[r2SCAN, with HSE06's ε∞] NiV2O6 (P21/c): top of the phonon spectrum at Γ with the LO–TO correction applied = 912 cm^-1, static birefringence = 3.11
[r2SCAN+U, with HSE06's ε∞] MnTiGeO5 (P-1, triclinic): top of the phonon spectrum at Γ with the LO–TO correction applied = 874 cm^-1, static birefringence = 0.79
[r2SCAN+U, with HSE06's ε∞] iron(III) niobate (FeNbO4) (C2/m, monoclinic): top of the phonon spectrum at Γ with the LO–TO correction applied = 1005 cm^-1, static birefringence = 0.91
[r2SCAN+U, with HSE06's ε∞] MnFeF5 (C2/c, monoclinic): top of the phonon spectrum at Γ with the LO–TO correction applied = 674 cm^-1, static birefringence = 1.84
[r2SCAN+U, with HSE06's ε∞] wolframite-type FeVO4 (P2/c): top of the phonon spectrum at Γ with the LO–TO correction applied = 885 cm^-1, maximum principal refractive index n_max = 2.82
[r2SCAN, with HSE06's ε∞] orthorhombic Gd2TiO5: top of the phonon spectrum at Γ with the LO–TO correction applied = 881 cm^-1
[r2SCAN+U, with HSE06's ε∞] β-copper(II) orthovanadate: top of the phonon spectrum at Γ with the LO–TO correction applied = 954 cm^-1, maximum principal refractive index n_max = 2.21
[r2SCAN+U, with HSE06's ε∞] NpWO6 (P4/nmm, tetragonal): top of the phonon spectrum at Γ with the LO–TO correction applied = 1011 cm^-1, maximum principal refractive index n_max = 1.63
[r2SCAN, with HSE06's ε∞] gadolinium tungstate (Gd2W3O12) (Ia-3d, cubic): top of the phonon spectrum at Γ with the LO–TO correction applied = 992 cm^-1, width of the range with a negative dielectric constant within the 770–1250 cm⁻¹ window = 122 cm^-1
[r2SCAN, with PBEsol+U's ε∞] Gd3W2P3N12 (Ia-3d, cubic): top of the phonon spectrum at Γ with the LO–TO correction applied = 1011 cm^-1
[r2SCAN, with HSE06's ε∞] YWMoO6 (P312, trigonal): top of the phonon spectrum at Γ with the LO–TO correction applied = 735 cm^-1, static birefringence = 0.98
[r2SCAN+U, with HSE06's ε∞] Gd2CuTiO6 (P21/m, monoclinic): top of the phonon spectrum at Γ with the LO–TO correction applied = 739 cm^-1, maximum principal refractive index n_max = 2.26
[r2SCAN+rVV10, with HSE06's ε∞] La4O4(O2)3 (C2/m, monoclinic): top of the phonon spectrum at Γ with the LO–TO correction applied = 1164 cm^-1, total width of the hyperbolic bands = 380 cm^-1
[r2SCAN+U, with HSE06's ε∞] lanthanum vanadite (LaVO3) (Pnma, orthorhombic): top of the phonon spectrum at Γ with the LO–TO correction applied = 708 cm^-1, maximum principal refractive index n_max = 2.30
[r2SCAN+U, with HSE06's ε∞] CuMo2O7 (P2/c, monoclinic): top of the phonon spectrum at Γ with the LO–TO correction applied = 1007 cm^-1, width of the range with a negative dielectric constant within the 770–1250 cm⁻¹ window = 35 cm^-1
[r2SCAN+U, with HSE06's ε∞] chromium niobate (CrNbO4) (P2/c, monoclinic): top of the phonon spectrum at Γ with the LO–TO correction applied = 846 cm^-1, static birefringence = 1.56
[r2SCAN, with HSE06's ε∞] CuZnTiO4 (Imma, orthorhombic): top of the phonon spectrum at Γ with the LO–TO correction applied = 704 cm^-1
[r2SCAN+U, with HSE06's ε∞] CrO(OH) (Pmn21): top of the phonon spectrum at Γ with the LO–TO correction applied = 2657 cm^-1
[r2SCAN+U, with HSE06's ε∞] MgNiO2 (R-3m, rhombohedral): top of the phonon spectrum at Γ with the LO–TO correction applied = 674 cm^-1
[r2SCAN+U, with HSE06's ε∞] SrMn(CO3)2 (P-31c): top of the phonon spectrum at Γ with the LO–TO correction applied = 1569 cm^-1, 1/ε∞ − 1/ε_0 = 0.270
[r2SCAN, with HSE06's ε∞] Ca2Ru2O7 (P21, monoclinic): top of the phonon spectrum at Γ with the LO–TO correction applied = 840 cm^-1, maximum principal refractive index n_max = 2.73
[r2SCAN+U, with HSE06's ε∞] orthorhombic gadolinium orthoferrite: top of the phonon spectrum at Γ with the LO–TO correction applied = 651 cm^-1
[r2SCAN+U, with HSE06's ε∞] MoBO3 (R-3c, rhombohedral): top of the phonon spectrum at Γ with the LO–TO correction applied = 1374 cm^-1